{"compound": "V2Bi4O11", "space_group": "P-1", "system": "v(O)× (site 5 of 6), periodic cell with 34 atoms", "method": "r²SCAN+D3(BJ)", "calculated electronic gap between occupied and empty levels [eV]": 0.633}
{"compound": "Sc2VAlO6", "space_group": "R3", "method": "DFT-LDA", "calculated electronic gap between occupied and empty levels [eV]": 0.000}